First-principles data

C on O's site with added H near the interface of amorphous SiO2 on amorphous InGaZnO4, 6.7 Å into the amorphous InGaZnO4 from interface 2 by HISS (remark: one site in one model; a metastable level in HSE06; includes a wider rearrangement of the stack; an unsure charge correction; the same calculation in HSE06 missed its lab check) → Fermi level above the amorphous InGaZnO4 VBM at which charge states +4 and +3 have equal formation energy 2.50 eV